[PET-OMAD-S (machine-learned potential)] Ag2CuIn [I-4m2]: volume per atom = 16 Å3/atom
[DFT (LDA)] Fe2SSe [P4mm], sheet, 2 layers (remark: doubtful): work function Φ = 5.1 eV
[PET-MAD-S 1.6 (machine-learned potential)] Cd10SSeTe8 [Cm]: isotropic aggregate VS = 1.506 km/s, Debye temperature from elastic wave velocities = 156.5 K
[DFT-r2SCAN] FeNiPt [P3m1]: electronic DOS in a window of about ±0.4 eV centered on the Fermi energy = 0.799 states/eV per atom, spin polarization near EF = -60.29 %, maximum spin magnetic moment on a single atom = 3.054 μ_B
[DFT-PBEsol] rocksalt LaSb (remark: doubtful): electronic DOS in a window of about ±0.2 eV centered on the Fermi energy = 0.156 states/eV per atom
[DFT-PBE] Au4Cu [C2/m], (001) facet, 5.8-Å-thick slab: work function Φ = 5.1 eV
[DFT-PBE] HfSi4Ti [F222], (110) facet, 4.3-Å-thick slab: mean NN distance = 2.472 angstrom, film thickness t from the outermost nuclear positions = 3.106 angstrom, shortest nearest-neighbor distance = 2.405 angstrom
[DFT-PBEsol] BaCl4Sr [P4/mmm], Cs_Ba, 25% Cs-doped: a-axis length = 4.991 angstrom, cell parameter along the c axis = 7.300 angstrom, average bond length at the dopant site (8 nearest neighbors) = 3.322 angstrom, ΔV/V (per-atom volumes) = 2.490 %
[PW91] AgAl [R-3m], (10-11) facet, 5.1-Å-thick slab (remark: doubtful): electronic DOS in a window of about ±0.2 eV centered on the Fermi energy = 0.355 states/eV per atom
[DFT-PBE] BaSrZrTiO6 [F-43m]: electron effective mass = 0.62 m_0
[rev-vdW-DF2] rocksalt PbTe [Fm-3m], (001) facet, 19.3-Å-thick slab (remark: doubtful: it includes the strain energy of another functional's geometry): specific surface energy = 0.3 J m-2
[DFT-r2SCAN] A15 IrTi3, Fe_Ir, site fraction 1/8: energy of substitution = 3.0 eV